r2SCAN+rVV10//rev-vdW-DF2 predicts that the reaction SiClF3* → SiF3* + Cl* on Co/Si-terminated CoSi2(110) (remark: not checked against measurements) has a reaction energy E_rxn, non-interacting separate adsorbates of -0.91 eV.
rev-vdW-DF2 predicts that the reaction CH2N* → HCN* + H* on Pt(111) (remark: not checked against measurements) has a reaction energy E_rxn, non-interacting separate adsorbates of 0.18 eV.
r2SCAN+rVV10 predicts that the reaction Sn-O + HBr → Sn-Br + H-O of one molecule with one Sn-O bond in glassy SnO2 (at one 1.98 Å bond picked for a low product, with the attacked Sn bonded to 6 O, and the leaving O to 2 Sn at an angle of 125° to the bond) (remark: this method missed its lab check on reaction energies; a learned potential made the glass; other bonds change too; the search is unsure in glasses with a metal; the molecule falls apart with no barrier; includes a lasting rearrangement of the glass) has an E(product) − E(empty glass) − E(free molecule) of -0.07 eV.
RPBE//rev-vdW-DF2 gives AlCl3* → AlCl2* + Cl*, Al/Cu-terminated θ-CuAl2(101) (remark: this method puts whole depositions too far uphill) a reaction energy E_rxn, non-interacting separate adsorbates of 0.02 eV.
HSE06-D3(BJ)//r2SCAN+rVV10 predicts that the reaction SiH2Cl* + H* → SiH2* + HCl(g) (elimination from an adsorbed fragment; the group's Cl leaves with the other site's H) at the two atoms of one dimer (Ge-SiH2Cl and Ge-H) on otherwise H-covered Ge(001)-2×1 (2.56 nm² cell) (remark: not checked against measurements; the path's product lies well above the lowest) has a ΔE_rxn (separated products) of 2.60 eV, a reaction energy ΔE before by-product desorption, products adsorbed of 2.30 eV and a ΔE_des of the gaseous product of 0.30 eV.
r2SCAN+rVV10//rev-vdW-DF2 gives the reaction ZrCp2Cl2* → Zr(cyclo[CCHCHCHCH])CpCl2* + H* on Si-terminated ZrSi2(021) (axes c < a < b) (remark: this method puts whole depositions too far uphill) a reaction energy E_rxn, non-interacting separate adsorbates of -1.09 eV.
HSE06-D3(BJ)//r2SCAN+rVV10 predicts that the etch step (*Si)2(*SiCl)SiCl + Cl(g) → Si-Cl-Si, with the radical bridging the two atoms whose bond has parted (Cl• breaking the Si-Si dimer bond; doped with As; As in place of a subsurface Si, two bonds from the site) on chlorine-passivated Si(100)-2×1 surface with one chlorine atom on each dimer atom (1.18 nm² cell) (remark: not checked against measurements; a state is metallic, and so sensitive to the k-mesh; for very heavy doping, and the dopant's effect is uncertain by about 0.1 eV; its electronic state is in doubt; without the halogen atom's spin-orbit coupling) has a ΔE (separated reactants → product) of -1.30 eV.
r2SCAN on r2SCAN+rVV10 geometries gives the reaction Hf-O + HF → Hf-F + H-O of one molecule with one Hf-O bond in glassy La2Hf2O7 (at one 2.27 Å bond picked for a low transition state, with the attacked Hf bonded to 6 O, and the leaving O to 2 Hf and 2 La at angles of 90°, 97° and 171° to the bond) (remark: the same calculation in r2SCAN+rVV10 missed its lab check on reaction energies; a learned potential made the glass; other bonds change too; the search is unsure in glasses with a metal; the molecule falls apart with no barrier; the attacked bond doesn't fully break) an E(product) − E(empty glass) − E(free molecule) of -1.47 eV.
RPBE//r2SCAN+rVV10 gives the reaction AsH2* + H* → AsH* + H2(g) (elimination from an adsorbed fragment; the group's H leaves with the other site's H, and its As atom bonds to that site) at two bonded surface atoms (Al-AsH2 and As-H) on otherwise clean AlAs(110) surface (1.36 nm² cell) (remark: not checked against measurements) a ΔE_rxn (separated products) of 0.23 eV.
RPBE//rev-vdW-DF2 predicts that the cleavage of SiH4* into SiH3* and H* on the (111) face of Ni/Si-terminated NiSi predosed with 1.9 Me-amd per square nanometre (1.54 nm² cell, Me-amd: N,N'-dimethylacetamidinate) (remark: not checked against measurements; an adsorbed state may be short-lived; the layer rearranges into a higher form than its reference, and a lower one may exist; the search may have missed a lower arrangement of the layer) has a reaction energy E_rxn, non-interacting separate adsorbates of -1.31 eV.
r2SCAN+rVV10//rev-vdW-DF2 predicts that the reaction Co(acac)2* → Co(CH3C(O)CHC(CH2)O)(acac)* + H* on Al/Co-terminated CoAl(110) (acac: acetylacetonate) (remark: this method puts whole depositions too far uphill; the energy of spin polarization is rev-vdW-DF2's; the program warned about an electronic state; may be bound too weakly, as this method favours another spin; the slab's lower magnetic state isn't used) has a reaction energy E_rxn, non-interacting separate adsorbates of -0.16 eV.
RPBE//r2SCAN+rVV10 gives the etch step *WO2F + *F → WO2F2(g) (the W is an adatom, and takes F from the terrace) on F-covered W(110) (0.9 F atoms per nm² on the terrace) (1.13 nm² cell) (remark: not checked against measurements) an E_rxn to the adsorbed product state of -0.02 eV and an energy change on desorption of the gaseous product of 2.51 eV.